Calculated properties

formula & symmetry & system & theory & remark & result \\
\hline
Mo(111) with adsorbed CH$_2$CHCHCCH$_2$ & - & - & r²SCAN+rVV10//rev-vdW-DF2 & the same calculation in rev-vdW-DF2 missed its lab check & adsorption energy (negative if bound) -4.09 eV; formation energy (against CH4(g) and H2(g)) 3.92 eV \\
reaction TiCpCl3* + SiH3* → TiCpCl2* + SiH3Cl* on Si-terminated C54-TiSi2(111) & - & - & harmonic transition-state theory on optB88-vdW//rev-vdW-DF2 & the same calculation in rev-vdW-DF2 missed its lab check on barriers; only an estimate, as no saddle converged & log10 of the forward rate constant in s⁻¹ (200 °C, per site at unit coverages) 6.2; log10 of the forward rate constant in s⁻¹ (300 °C, per site at unit coverages) 7.2; log10 of the forward rate constant in s⁻¹ (400 °C, per site at unit coverages) 7.8 \\
NiCp(NO) adsorbed on Ni/Si-terminated NiSi(111) & - & - & optB88-vdW//rev-vdW-DF2 & the same calculation in rev-vdW-DF2 missed its lab check on binding energies & harmonic free energy of adsorption at 10 Pa (200 °C) -1.52 eV; harmonic free energy of adsorption at 10 Pa (300 °C) -1.25 eV; harmonic free energy of adsorption at 10 Pa (400 °C) -0.98 eV \\
hydroxyl-covered β-Ga$_2$O$_3$(010) (terminal OH: 5.8/nm², bridging OH: 5.8/nm²) after an uptake of 2.9 HCl/nm² & - & 1.37 nm² cell & HSE06//r²SCAN+rVV10 & - & highest occupied level of the slab's upper half (relative to vacuum) -7.87 eV; lowest unoccupied level of the slab's upper half (relative to vacuum) -3.43 eV \\
two-atom system of uncharged O and Hf in free space & - & lowest electronic state found, head-on collision, by centre-of-mass energy & scalar-relativistic r²SCAN & not checked against measurements; lacks spin-orbit coupling, which matters here & distance of closest approach (at 1 eV) 1.300 Å; distance of closest approach (at 3 eV) 1.271 Å; distance of closest approach (at 10 eV) 1.192 Å; distance of closest approach (at 30 eV) 1.057 Å; distance of closest approach (at 100 eV) 0.859 Å \\
gas-phase bond fission of AlH$_2$Br yielding AlHBr + H & - & - & CCSD(T)//ωB97X-D3(BJ) & not checked against measurements & bond dissociation energy at 0 K 3.55 eV \\
Al1 Zr1 & Cmcm, #63 & Zr_Al-V_Al pair & RPBE & the same calculation in r2SCAN missed its lab check on diffusion in compounds; a lower path may exist & migration barrier (along b) 2.12 eV; activation energy of diffusion, formation plus migration (along b, stoichiometric crystal at 300 °C) 4.99 eV \\
cobalt at the coincidence-lattice interface of iridium (111) with the nitrogen-terminated (111) face of TiN & - & one solute atom per 1.02 nm², matched at 16:13 surface cells, rotated by 13.9°, TiN strained by 0.8% and 0.8% & GGA-PBEsol & the same calculation in r2SCAN missed its lab check; an idealized interface, with no sites tried inside the TiN & Rice-Wang change in the work of separation per solute atom (negative if embrittling) (solute on the TiN fracture surface) 0.30 eV \\
monoclinic HfO$_2$ & P2$_1$/c, #14 & N-F pair (N$_\text{O}$–F$_\text{i}$), charge -1, spin 1/2, on the O site with 3 Hf at a mean 2.08 Å, about C1 symmetry, nucleus: F with 1 N at 2.15 Å, 3 Hf at 2.20 to 2.57 Å and 3 O at 2.34 to 2.46 Å, part of the defect, 2.15 Å from the atom with the most spin & HSE & this charge is never the stable one; in a test radical the isotropic part was over 25% off the all-electron value & isotropic ¹⁹F hyperfine coupling a 568 MHz; axial ¹⁹F hyperfine coupling b (A∥ = a + 2b) 149 MHz \\
gas-phase dissociation HfCl3(acac)⁺ → HfCl2(acac)⁺ + Cl & - & acac: acetylacetonato & ωB97M-V//ωB97X-D3(BJ) & not checked against measurements & dissociation energy at 0 K 1.25 eV \\
aqueous cleavage of the In-N bond of [In(OH)3-NH2]⁻ (a cluster model of InN in an alkali) by water & - & 3 further explicit waters, in pure water, hydrolysis & ωB97M-V/SMD//B3LYP-D4 & this method missed its lab check; includes the metal's uptake of water; the metal may hold too few waters & Gibbs energy of the reactant complex relative to the separated reactants (25 °C) -58.2 kJ/mol; Gibbs energy of the transition state relative to the separated reactants (In-N breaks, 25 °C) -29.6 kJ/mol; Gibbs energy of the product complex relative to the separated reactants (25 °C) -34.1 kJ/mol \\
Al(acac) adsorbed on Cu(111) & - & acac: acetylacetonate & optB88-vdW//rev-vdW-DF2 & the same calculation in rev-vdW-DF2 missed its lab check & formation energy (against Al(s), CH4(g), H2O(g) and H2(g)) 2.57 eV \\